Computed values

At the r2SCAN level, a Ca<sub>Si</sub> center in RhSi (rhodium monosilicide) [Pnma] (chemical potentials bounded by the elemental phases or spontaneous vacancy formation, competing compounds not considered) (remark: not checked against measurements) shows a Ca impurity formation energy in the Rh-rich limit, referenced to bulk Ca of 0.96 eV and a Ca impurity formation energy in the Si-rich limit, referenced to bulk Ca of 2.66 eV.
At the PBEsol on r2SCAN geometries level, a Na<sub>Ti</sub> center in TiTaN<sub>2</sub> [I4<sub>1</sub>/amd] (chemically ordered alloy) (remark: not checked against measurements) shows a Na impurity formation energy, referenced to bulk Na and bulk Ti of 2.21 eV.
According to r2SCAN+rVV10 on rescaled r2SCAN geometries, interstitial Ar in TiSi [Pnma] (most stable site, Ar next to 3 Ti and 1 Si, host Si displaced off the lattice sites, Ar taken from Ar gas) (remark: not checked against measurements; the small cell strains the interstitial, raising its energy) has a dissolution energy neglecting zero-point vibrations of 10.24 eV and a solution energy with zero-point vibrational energy (ZPVE) evaluated at the r2SCAN level of 10.29 eV.
At the RPBE on r2SCAN geometries level, a Ga<sub>i</sub> center in MoP (molybdenum monophosphide) [P-6m2] (remark: not checked against measurements) shows a heat of solution of Ga from bulk gallium of 5.50 eV.
At the RPBE on rescaled r2SCAN geometries level, B at a vacancy trap on the W sublattice of WN (tungsten mononitride) [Pm-3m] (B neighboring 3 N, incl. W vacancy formation, μ_B from B<sub>2</sub>H<sub>6</sub> with H<sub>2</sub> as product, μ_W from pure W) (remark: not checked against measurements) shows a dissolution energy neglecting zero-point vibrations of 2.88 eV and a solution energy with zero-point vibrational energy (ZPVE) evaluated at the r2SCAN level of 2.60 eV.
At the optB86b-vdW on r2SCAN geometries level, an Os<sub>Al</sub> center in TiAl<sub>3</sub> (titanium trialuminide) [I4/mmm] (lowest-energy inequivalent site, rich limits bounded by the elemental phases or spontaneous vacancy formation, competing compounds not considered) (remark: not checked against measurements) shows an Os impurity formation energy in the Ti-rich limit, referenced to bulk Os of 0.01 eV and an Os impurity formation energy in the Al-rich limit, referenced to bulk Os of 0.54 eV.
At the HSE06 on r2SCAN geometries level, amorphous GeSe with one added Co atom (charge state 0, averaged over the lowest-energy site in each cell) (remark: not checked against measurements; a learned potential made the glass; an electronic state is unsure) shows a dissolution energy with respect to a free Co atom of -3.63 eV.
At the r2SCAN level, amorphous Ge<sub>2</sub>As<sub>3</sub>Se<sub>5</sub> with one added Co atom (charge state +1, E<sub>F</sub> at midgap, averaged over the lowest-energy site of each cell) (remark: not checked against measurements; a learned potential made the glass; the guest binds to a flaw of the glass in some cells) shows a heat of solution relative to bulk Co of 0.17 eV and a dissolution energy with respect to a free Co atom of -4.45 eV.